Calculated properties

When Mn2Rh4AlSi (P4/mmm) is calculated with PBE, the magnetic moment per atom is 1.13 μB/atom.
When Ba4Cu2ZnMoO10 (Fmm2) is calculated with r2SCAN (remark: the magnetic order is undecided), the highest magnetic moment on any atom is 0.23 μB, the magnetic polarization J is 0.03 T, the absolute spin polarisation at the Fermi level is 67 % and the magnetic energy difference ΔE = E_other − EFM (lowest-energy other order) is 0.0 meV per magnetic atom.